First-principles data

Ca3SrN2Br2 (Pm, no. 6)
functional: r²SCAN
volumetric mass density: 3.83 g/cc
E_compound − E_competing phases: 13 meV/atom
cohesive energy: 4.13 eV/atom

RhLaSbO (P4/nmm, no. 129)
functional: linear response in PBEsol
electron-phonon coupling constant λ: 0.36